Relaxed structures from a DFT study of interstitial Si at the C core of the 90° Shockley partial in SiC (F-43m)

They can include metastable forms and reference structures, such as a clean host or a free molecule. Learned potentials proposed many of the starting structures, and made any amorphous part.

The defect in the dipole's cell (C288Si289), relaxed in r2SCAN:
577
Lattice="15.0888 -15.1411 0.0158 16.9147 15.1411 -0.0209 0 0 12.3218" pbc="T T T"
C 8.439 -7.865 0.015
C 13.819 -7.885 0.007
C 19.131 -7.879 0.007
Si 15.605 -7.257 0.009
Si 20.901 -7.266 0.007
C 15.64 -5.368 0.012
C 20.917 -5.403 0.015
Si 22.692 -4.805 0.035
Si 6.598 -4.686 0.009
Si 12.091 -4.713 0.004
Si 17.427 -4.74 0.012
C 22.714 -2.959 0.046
C 17.525 -2.851 0.017
C 6.522 -2.798 0.004
C 12.194 -2.824 0.005
Si 2.871 -2.191 0.004
Si 14.033 -2.201 0.01
Si 19.318 -2.229 0.017
Si 24.415 -2.128 0.011
C 2.612 -0.306 0.026
C 14.291 -0.319 0.012
C 19.544 -0.335 0.018
Si 16.088 0.318 0.007
Si 21.364 0.261 0.009
Si 6.048 0.362 0.016
C 16.276 2.207 0.009
C 21.651 2.174 0.017
C 11.071 2.339 -0.002
Si 18.075 2.842 0.011
Si 12.824 2.89 0.006
C 18.151 4.734 0.008
C 23.524 4.746 0.042
C 12.869 4.753 0.009
Si 9.343 5.378 -0.009
Si 14.629 5.37 0.006
Si 19.944 5.363 0.012
Si 25.345 5.354 0.003
C 9.34 7.229 0.001
C 14.638 7.247 0.003
C 19.964 7.261 0.003
Si 11.107 7.831 0.025
Si 16.399 7.885 -0.003
Si 21.749 7.904 0.006
C 16.363 9.773 -0.013
C 21.727 9.801 -0.007
Si 12.824 10.338 -0.002
Si 18.125 10.411 -0.014
Si 10.914 0.496 0.144
Si 23.466 2.856 0.103
C 11.09 9.681 0.052
C 25.263 -0.403 0.893
Si 8.812 0.503 1.169
C 26.718 -0.477 1.401
C 13.045 -12.936 1.533
Si 14.81 -12.296 1.542
C 14.734 -10.407 1.546
C 20.029 -10.37 1.532
Si 11.129 -9.797 1.548
Si 16.504 -9.773 1.547
C 11.127 -7.881 1.545
C 16.488 -7.887 1.548
C 21.776 -7.888 1.543
Si 12.929 -7.252 1.549
Si 18.26 -7.255 1.548
C 7.548 -5.286 1.546
Si 9.367 -4.654 1.508
C 3.822 -2.806 1.549
C 9.409 -2.729 1.45
Si 26.954 -2.344 1.542
Si 11.339 -2.152 1.532
C 22.166 -0.392 1.538
Si 30.167 0.309 1.487
C 3.257 2.229 1.53
C 13.648 2.211 1.548
C 8.447 2.315 1.469
Si 4.98 2.903 1.516
Si 10.2 2.94 1.529
C 15.496 4.73 1.546
C 26.237 4.679 1.535
C 10.22 4.787 1.542
Si 6.697 5.398 1.511
Si 11.992 5.367 1.548
Si 17.272 5.368 1.547
C 17.291 7.259 1.54
Si 13.75 7.862 1.543
Si 19.068 7.897 1.54
C 13.72 9.738 1.537
C 19.039 9.792 1.53
Si 15.463 10.392 1.526
Si 20.817 10.441 1.531
C 15.372 12.28 1.506
Si 17.108 12.93 1.511
C 16.882 14.822 1.5
Si 23.55 -7.298 1.554
Si 7.54 -7.214 1.559
C 23.543 -5.454 1.564
C 12.964 -5.352 1.551
C 18.288 -5.374 1.552
Si 20.064 -4.761 1.553
Si 25.279 -4.799 1.593
Si 14.77 -4.732 1.553
C 20.136 -2.876 1.559
C 25.223 -2.939 1.628
C 14.873 -2.84 1.559
Si 21.917 -2.299 1.562
Si 16.687 -2.208 1.557
Si 5.608 -2.139 1.565
C 5.333 -0.254 1.611
C 11.756 -0.303 1.596
C 16.904 -0.32 1.559
Si 3.478 0.345 1.558
Si 13.5 0.322 1.569
Si 18.709 0.312 1.55
C 18.942 2.204 1.556
Si 26.261 2.745 1.555
Si 15.424 2.844 1.552
Si 20.769 2.821 1.566
C 20.835 4.726 1.558
Si 22.634 5.369 1.582
C 11.995 7.225 1.556
C 22.658 7.281 1.554
C 24.344 2.152 1.655
Si 23.903 0.246 1.982
C 9.091 -0.277 2.897
Si 8.6 -2.101 3.023
C 29.327 -0.336 3.011
Si 27.493 0.273 2.968
Si 7.577 2.945 3.017
C 7.579 4.798 3.045
Si 14.472 12.911 3.04
C 15.711 -12.926 3.081
Si 17.462 -12.286 3.089
C 12.051 -10.414 3.084
C 17.393 -10.402 3.086
Si 13.835 -9.778 3.085
Si 19.149 -9.761 3.082
C 8.438 -7.871 3.094
C 13.823 -7.884 3.087
C 19.131 -7.89 3.087
Si 15.608 -7.256 3.088
Si 20.897 -7.277 3.084
Si 10.235 -7.223 3.083
C 15.645 -5.367 3.091
C 20.904 -5.42 3.093
C 10.256 -5.297 3.071
Si 22.672 -4.849 3.095
Si 12.081 -4.702 3.091
Si 17.432 -4.737 3.092
Si 6.649 -4.625 3.092
C 22.672 -3.023 3.103
C 27.859 -2.92 3.078
C 12.163 -2.806 3.103
C 17.531 -2.85 3.096
C 6.644 -2.662 3.09
Si 2.865 -2.193 3.082
Si 14.023 -2.194 3.103
Si 19.322 -2.227 3.097
C 2.621 -0.304 3.08
C 14.288 -0.312 3.129
C 19.537 -0.336 3.089
Si 0.82 0.324 3.058
Si 10.864 0.343 3.098
Si 16.091 0.321 3.114
Si 21.332 0.262 3.066
C 11.015 2.23 3.065
C 16.279 2.209 3.095
C 21.646 2.163 3.119
C 27.251 2.174 3.057
C 5.82 2.351 3.068
Si 12.791 2.843 3.082
Si 18.076 2.845 3.097
Si 29.036 2.829 3.052
C 12.851 4.719 3.084
C 18.153 4.739 3.09
C 23.534 4.711 3.132
Si 25.345 5.344 3.086
Si 9.344 5.394 3.076
Si 14.62 5.354 3.085
Si 19.946 5.371 3.095
C 9.341 7.245 3.084
C 14.634 7.234 3.08
C 19.972 7.276 3.083
Si 11.108 7.846 3.088
Si 16.397 7.88 3.078
Si 21.762 7.929 3.086
C 11.089 9.704 3.097
C 16.363 9.768 3.066
C 21.757 9.846 3.073
Si 12.83 10.347 3.078
Si 18.124 10.409 3.067
C 18.026 12.298 3.053
Si 24.36 -2.354 3.219
Si 6.012 0.502 3.214
Si 23.509 2.789 3.192
C 23.823 -0.513 3.77
Si 8.104 0.509 4.251
C 22.306 -0.498 4.456
C 26.773 -0.381 4.509
C 13.042 -12.935 4.614
Si 14.81 -12.297 4.622
C 14.735 -10.406 4.626
C 20.028 -10.364 4.632
Si 11.151 -9.771 4.625
Si 16.505 -9.772 4.627
C 11.14 -7.865 4.621
C 16.489 -7.886 4.629
C 21.779 -7.883 4.625
Si 18.261 -7.254 4.627
Si 23.55 -7.289 4.639
Si 7.539 -7.215 4.634
Si 12.937 -7.244 4.626
C 18.29 -5.376 4.632
C 23.549 -5.434 4.646
C 7.547 -5.289 4.631
C 12.973 -5.349 4.626
Si 20.065 -4.768 4.632
Si 9.364 -4.656 4.623
Si 14.778 -4.729 4.631
C 20.139 -2.892 4.638
C 3.804 -2.824 4.619
C 14.888 -2.841 4.636
C 9.401 -2.731 4.621
Si 21.913 -2.332 4.627
Si 26.974 -2.284 4.597
Si 16.703 -2.205 4.639
Si 5.572 -2.139 4.626
C 16.943 -0.319 4.645
Si 3.415 0.337 4.642
Si 18.749 0.315 4.638
Si 30.182 0.31 4.562
C 3.25 2.23 4.619
C 13.635 2.214 4.631
C 18.945 2.208 4.639
C 8.436 2.317 4.552
Si 15.42 2.843 4.632
Si 20.767 2.827 4.642
Si 26.343 2.821 4.625
Si 4.976 2.91 4.62
Si 10.193 2.894 4.602
C 15.492 4.73 4.628
C 20.834 4.732 4.636
C 26.279 4.726 4.616
C 10.216 4.758 4.611
Si 6.698 5.398 4.596
Si 11.986 5.355 4.62
Si 17.271 5.366 4.629
Si 22.635 5.376 4.646
C 11.994 7.214 4.618
C 17.288 7.257 4.621
C 22.656 7.285 4.627
Si 13.751 7.853 4.617
Si 19.065 7.893 4.622
C 13.726 9.725 4.607
C 19.035 9.786 4.61
Si 15.466 10.39 4.603
Si 20.81 10.432 4.611
C 15.38 12.281 4.585
Si 17.116 12.931 4.592
C 16.905 14.825 4.58
Si 25.31 -4.839 4.655
C 25.29 -2.982 4.69
Si 11.295 -2.154 4.657
C 5.159 -0.279 4.68
C 11.573 -0.272 4.703
Si 13.434 0.335 4.662
C 24.562 2.159 4.721
Si 25.032 0.259 4.904
C 7.822 -0.283 5.962
C 27.869 -2.938 6.127
Si 8.318 -2.134 6.094
C 19.657 -0.334 6.142
C 29.377 -0.342 6.109
Si 21.536 0.268 6.101
Si 27.587 0.258 6.051
C 5.87 2.256 6.145
Si 29.046 2.834 6.144
Si 7.585 2.93 6.104
C 7.576 4.784 6.131
Si 9.343 5.376 6.15
C 16.363 9.773 6.15
Si 12.838 10.331 6.139
Si 18.125 10.412 6.149
C 18.031 12.3 6.139
Si 14.483 12.9 6.121
C 15.707 -12.925 6.166
Si 17.457 -12.283 6.17
C 12.054 -10.408 6.166
C 17.394 -10.396 6.168
Si 13.838 -9.774 6.167
Si 19.148 -9.742 6.165
C 8.442 -7.863 6.173
C 13.825 -7.879 6.168
C 19.138 -7.869 6.168
Si 15.611 -7.252 6.17
Si 20.909 -7.256 6.166
Si 10.242 -7.228 6.162
C 15.649 -5.362 6.173
C 20.933 -5.382 6.174
C 10.273 -5.32 6.151
Si 22.708 -4.793 6.187
Si 6.597 -4.685 6.17
Si 12.093 -4.711 6.165
Si 17.439 -4.732 6.174
C 22.768 -2.902 6.192
C 6.521 -2.797 6.165
C 12.197 -2.822 6.167
C 17.55 -2.843 6.178
Si 2.873 -2.191 6.168
Si 14.037 -2.198 6.174
Si 19.354 -2.22 6.176
C 2.616 -0.305 6.192
C 14.298 -0.316 6.178
Si 0.815 0.323 6.161
Si 16.1 0.321 6.175
Si 6.047 0.363 6.177
C 16.28 2.21 6.174
C 21.696 2.173 6.154
C 27.27 2.161 6.153
C 11.069 2.34 6.158
Si 18.08 2.843 6.176
Si 23.539 2.821 6.189
Si 12.823 2.891 6.167
C 18.153 4.735 6.172
C 23.542 4.729 6.171
C 12.867 4.755 6.167
Si 14.628 5.371 6.167
Si 19.946 5.361 6.175
Si 25.351 5.357 6.156
C 9.341 7.228 6.158
C 14.637 7.247 6.163
C 19.964 7.26 6.165
Si 11.115 7.814 6.157
Si 16.398 7.886 6.16
Si 21.75 7.904 6.167
C 11.106 9.658 6.156
C 21.727 9.802 6.155
Si 24.545 -2.347 6.276
Si 10.912 0.496 6.305
C 25.111 -0.516 6.66
Si 8.811 0.502 7.33
C 26.612 -0.529 7.427
C 9.409 -2.728 7.611
C 8.445 2.314 7.629
C 13.047 -12.934 7.7
Si 14.812 -12.293 7.706
C 14.737 -10.404 7.707
C 20.028 -10.37 7.693
Si 11.135 -9.787 7.706
Si 16.506 -9.769 7.708
C 11.133 -7.874 7.705
C 16.493 -7.882 7.709
C 21.773 -7.89 7.703
Si 23.544 -7.31 7.714
Si 7.543 -7.215 7.717
Si 12.933 -7.247 7.709
Si 18.266 -7.248 7.71
C 23.545 -5.463 7.722
C 18.301 -5.365 7.713
C 7.548 -5.286 7.706
C 12.969 -5.348 7.711
Si 25.323 -4.935 7.723
Si 9.367 -4.653 7.669
Si 14.776 -4.727 7.713
Si 20.08 -4.747 7.717
C 25.33 -3.133 7.731
C 20.18 -2.857 7.72
C 3.822 -2.807 7.713
C 14.884 -2.836 7.718
Si 26.987 -2.373 7.665
Si 21.972 -2.257 7.736
Si 11.339 -2.15 7.692
Si 16.704 -2.204 7.715
Si 5.608 -2.139 7.727
C 22.26 -0.355 7.72
C 16.952 -0.317 7.71
Si 3.48 0.346 7.723
Si 13.501 0.326 7.729
Si 18.786 0.31 7.7
Si 30.174 0.311 7.659
C 3.257 2.23 7.692
C 13.647 2.215 7.709
C 18.969 2.201 7.711
C 24.388 2.22 7.749
Si 15.424 2.847 7.713
Si 20.802 2.809 7.716
Si 26.274 2.767 7.687
Si 4.98 2.903 7.678
Si 10.198 2.939 7.689
C 15.495 4.733 7.709
C 20.848 4.717 7.713
C 26.249 4.695 7.691
C 10.219 4.785 7.702
Si 6.695 5.396 7.671
Si 11.99 5.366 7.706
Si 17.272 5.368 7.709
Si 22.65 5.352 7.724
C 11.991 7.224 7.709
C 17.289 7.259 7.702
C 22.664 7.27 7.708
Si 13.747 7.861 7.702
Si 19.067 7.896 7.702
C 13.715 9.737 7.695
C 19.038 9.791 7.693
Si 15.461 10.39 7.688
Si 20.817 10.439 7.693
C 15.371 12.278 7.672
Si 17.108 12.93 7.677
C 16.886 14.822 7.673
C 5.334 -0.255 7.773
C 11.756 -0.301 7.756
Si 24.041 0.372 7.83
C 9.091 -0.277 9.057
Si 27.409 0.268 9.086
C 15.711 -12.925 9.245
C 12.046 -10.416 9.244
C 17.392 -10.402 9.248
Si 13.833 -9.779 9.246
Si 19.149 -9.761 9.244
C 13.823 -7.884 9.247
C 19.132 -7.889 9.248
Si 15.609 -7.255 9.249
Si 20.898 -7.277 9.247
Si 10.238 -7.219 9.243
C 10.257 -5.295 9.232
C 27.848 -2.922 9.237
Si 2.864 -2.194 9.245
Si 8.6 -2.101 9.184
C 2.621 -0.305 9.244
C 29.271 -0.339 9.159
Si 0.821 0.324 9.225
C 11.014 2.232 9.226
C 27.224 2.167 9.213
C 5.819 2.349 9.229
Si 12.789 2.847 9.243
Si 18.087 2.841 9.25
Si 29.026 2.826 9.212
Si 7.576 2.942 9.178
C 12.847 4.725 9.247
C 18.159 4.736 9.247
C 7.577 4.794 9.206
Si 9.341 5.387 9.237
Si 14.617 5.357 9.247
Si 19.953 5.365 9.249
Si 25.352 5.351 9.241
C 9.337 7.236 9.245
C 14.629 7.238 9.244
C 19.975 7.271 9.241
Si 16.394 7.88 9.24
Si 21.766 7.921 9.243
C 16.358 9.768 9.23
C 21.759 9.84 9.233
Si 12.824 10.334 9.24
Si 18.121 10.408 9.229
C 18.023 12.297 9.218
Si 14.461 12.907 9.202
Si 17.462 -12.285 9.251
C 8.441 -7.867 9.254
C 15.648 -5.366 9.25
C 20.909 -5.415 9.256
Si 22.677 -4.849 9.266
Si 12.083 -4.7 9.25
Si 17.436 -4.735 9.253
Si 6.65 -4.627 9.252
C 22.714 -2.995 9.273
C 12.166 -2.804 9.262
C 17.542 -2.847 9.253
C 6.644 -2.663 9.251
Si 24.507 -2.616 9.289
Si 14.027 -2.192 9.259
Si 19.339 -2.225 9.258
C 14.297 -0.31 9.281
C 19.59 -0.334 9.259
Si 10.864 0.344 9.257
Si 16.106 0.321 9.261
Si 21.415 0.268 9.27
C 16.286 2.21 9.25
C 21.676 2.168 9.287
Si 23.524 2.791 9.333
C 23.545 4.708 9.287
Si 11.11 7.821 9.259
C 11.093 9.665 9.275
Si 6.013 0.501 9.376
Si 24.843 -0.499 9.719
Si 8.104 0.509 10.413
C 26.618 -0.435 10.635
Si 30.15 0.31 10.714
C 8.436 2.317 10.713
C 15.366 12.282 10.748
C 16.884 14.824 10.734
C 13.029 -12.938 10.772
Si 14.804 -12.3 10.782
C 14.729 -10.41 10.787
C 20.026 -10.368 10.793
Si 11.15 -9.767 10.786
Si 16.5 -9.776 10.789
C 11.14 -7.863 10.782
C 16.484 -7.891 10.79
C 21.774 -7.892 10.787
Si 18.255 -7.261 10.79
Si 23.543 -7.301 10.802
Si 7.541 -7.217 10.795
Si 12.936 -7.244 10.786
C 23.539 -5.454 10.813
C 18.28 -5.386 10.794
C 7.548 -5.29 10.792
C 12.972 -5.35 10.785
Si 20.053 -4.78 10.799
Si 9.364 -4.656 10.784
Si 14.776 -4.73 10.79
C 20.116 -2.915 10.799
C 3.804 -2.826 10.779
C 14.886 -2.843 10.792
C 9.402 -2.731 10.782
Si 21.884 -2.355 10.823
Si 26.948 -2.345 10.778
Si 11.296 -2.154 10.816
Si 16.699 -2.208 10.793
Si 5.573 -2.141 10.787
C 22.126 -0.506 10.814
C 5.161 -0.281 10.841
C 16.936 -0.322 10.795
Si 3.417 0.336 10.803
Si 13.436 0.335 10.816
Si 18.739 0.312 10.793
C 3.25 2.228 10.78
C 13.636 2.215 10.788
C 18.947 2.205 10.795
Si 15.422 2.842 10.787
Si 20.767 2.827 10.804
Si 26.333 2.843 10.789
Si 4.976 2.907 10.781
Si 10.193 2.894 10.764
C 15.493 4.73 10.787
C 20.836 4.73 10.796
C 26.28 4.738 10.777
C 10.215 4.757 10.774
Si 6.696 5.392 10.757
Si 11.984 5.358 10.79
Si 17.273 5.364 10.786
Si 22.635 5.37 10.806
C 11.989 7.219 10.799
C 17.289 7.255 10.78
C 22.659 7.28 10.788
Si 13.746 7.857 10.785
Si 19.066 7.89 10.78
C 13.715 9.732 10.779
C 19.035 9.783 10.769
Si 15.459 10.391 10.767
Si 20.811 10.429 10.771
Si 17.106 12.931 10.753
Si 25.305 -4.883 10.86
C 25.295 -3.069 10.898
C 11.575 -0.272 10.861
C 24.527 2.277 10.943
C 23.604 -0.605 11.131
Si 24.744 0.595 11.755
C 7.823 -0.283 12.124
C 29.331 -0.342 12.246
Si 27.522 0.249 12.223
C 15.704 -12.927 12.324
Si 17.454 -12.286 12.33
C 12.045 -10.417 12.327
C 17.39 -10.401 12.329
Si 13.832 -9.78 12.329
Si 19.144 -9.748 12.326
Si 10.24 -7.231 12.324
C 10.271 -5.322 12.312
C 27.846 -2.928 12.317
Si 8.319 -2.134 12.255
Si 0.809 0.322 12.314
C 27.241 2.151 12.311
C 5.871 2.255 12.306
Si 29.035 2.825 12.305
Si 7.586 2.93 12.265
C 7.577 4.784 12.292
C 18.029 12.3 12.297
Si 14.463 12.901 12.286
